Formula  Symmetry  Theory  Calculated direct band gap [eV]
ordered Si0.5Ge0.5  P3m1  M05-2X  3.155